First-principles data

We ran r²SCAN on ordered Ge0.125Si0.875 (Cm, No. 8) (-2.4% biaxial strain in (001), no Poisson relaxation) and found that its minimum optical phonon frequency ω_min at the Γ point (imaginary modes negative) is 91.97 1/cm. When LuNaTe2 (P-3m1, No. 164) is calculated with BEEF-vdW (remark: doubtful: the pseudopotential, basis or grid may have caused an error), the minimum optical phonon frequency ω_min at the Γ point (imaginary modes negative) is 24.93 1/cm.